Formula, Case, Theory, Remark, Result
free-standing (100) slab of polar orthorhombic (Pca21) HfO2 with 2 cation layers, "c-axis polarization, substitution of 2 F for one O on both sides of the slab (2 per side, cell area 25 Å²)", r²SCAN+rVV10, not checked against measurements; the k-mesh can miss a band edge, ionisation energy (mean of both faces) 9.82 eV; electron affinity (mean of both faces) 4.28 eV; calculated band gap (counting any surface states) 5.54 eV
a-Al2O3 with a surface OH coverage of 7.2 per nm², "reaction [C2H3O2]* + Mo(MeCp)(CO)2(NO) → [C2H3O2]Mo(MeCp)(CO)(NO)* + CO (Mo(MeCp)(CO)2(NO) = dicarbonyl(methylcyclopentadienyl)(nitrosyl)molybdenum) at a full inhibitor layer of acetic acid (bound by AcOH + OH* → C2H3O2* + H2O; 5.4 per nm²), less one molecule per cell,, lateral cell area 1.11 nm², under 10 Pa of gas", transition-state theory on ωB97M-V//r²SCAN+rVV10, not checked against measurements; one patch of a glass that a learned potential made; the reference layer relaxed to a lower form; the slab has a lower form; with estimated vibrations, Arrhenius activation energy of desorption of the gaseous product (250 °C) 0.17 eV; log10 of the rate constant of desorption of the gaseous product in s⁻¹ (250 °C) 12.2
gas-phase conversion of RhH(CO)4 to RhI(CO)4 via protonolysis by HI with release of H2, -, transition-state theory with Eckart tunneling on PW6B95-D3(BJ)//ωB97X-D3(BJ), the same calculation in ωB97M-V missed its lab check on rates, "log10 of the rate constant in cm³ molecule⁻¹ s⁻¹ (100 °C, high-pressure limit) -27.1; log10 of the rate constant in cm³ molecule⁻¹ s⁻¹ (200 °C, high-pressure limit) -24.1; log10 of the rate constant in cm³ molecule⁻¹ s⁻¹ (300 °C, high-pressure limit) -22.0; log10 of the rate constant in cm³ molecule⁻¹ s⁻¹ (400 °C, high-pressure limit) -20.6"
"surface reaction IrH(CO)3_ads → Ir(CO)3_ads + H_ads on IrAl(110), Al/Ir termination", -, rev-vdW-DF2, this method puts whole depositions too far uphill, reaction energy (each species adsorbed separately) -0.60 eV